When the reaction [C6H4N3]* + Hf(NMe2)4 → NMe2* + [C6H4N3]Hf(NMe2)3 (Hf(NMe2)4 = tetrakis(dimethylamido)hafnium) at a full inhibitor layer of benzotriazole (bound by benzotriazole + OH* → C6H4N3* + H2O; 2.1 per nm²) on non-crystalline SiO₂ with 4.1 surface OH groups per square nanometer (1.45 nm² supercell, gas pressure 10 Pa) is calculated with transition-state theory on HSE06-D3(BJ)//r²SCAN+rVV10 (remark: not checked against measurements; an unconfirmed saddle; one patch of a glass that a learned potential made; the slab has a lower form; with estimated vibrations), the lg(k/s⁻¹) for the reaction starting from the adsorbed state, 250 °C is 0.8.

We ran transition-state theory on optB88-vdW//r²SCAN+rVV10 on the reaction [CH3S]* + HfCp(NMe2)3 → NMe2* + [CH3S]Hf(C5H5)(NMe2)2 (HfCp(NMe2)3 = (cyclopentadienyl)tris(dimethylamido)hafnium) at a full inhibitor layer of methanethiol (bound by MeSH + OH* → CH3S* + H2O; 3.3 per nm²), less one molecule per cell, on non-crystalline HfO₂ with 6.7 surface OH groups per square nanometer (1.19 nm² supercell, gas pressure 10 Pa) (remark: not checked against measurements; one patch of a glass that a learned potential made; with estimated vibrations) and found that its lg(k/s⁻¹) for the reaction starting from the adsorbed state, 250 °C is -1.9.

When the reaction [C4H7O2]* + Ru(EtCp)2 → EtCp* + [C4H7O2]Ru(EtCp) (Ru(EtCp)2 = bis(ethylcyclopentadienyl)ruthenium) at a full inhibitor layer of butanoic acid (bound by nPrCOOH + NH2* → C4H7O2* + NH3; 4.3 per nm²), less one molecule per cell, on amorphous Si₃N₄ film surface with NH₂ and NH site densities of 4.3 and 4.3 nm⁻², respectively (1.16 nm² supercell, gas pressure 10 Pa) is calculated with transition-state theory on ωB97M-V//r²SCAN+rVV10 (remark: not checked against measurements; from a constrained structure, not a true saddle; its edge-sharing tetrahedra may be unusually reactive; one patch of a glass that a learned potential made; the slab has a lower form; with estimated vibrations), the lg(k/s⁻¹) for the reaction starting from the adsorbed state, 250 °C is -38.9.

When the reaction EtOH → C2H5O* + H* (by C-H scission; EtOH = ethanol) on bare W(110) surface (1.13 nm² supercell, gas pressure 10 Pa) is calculated with transition-state theory on rev-vdW-DF2//r²SCAN+rVV10 (remark: this method missed its lab check on sticking probabilities; with estimated vibrations), the lg(k/s⁻¹) for the reaction starting from the adsorbed state, 250 °C is 7.5.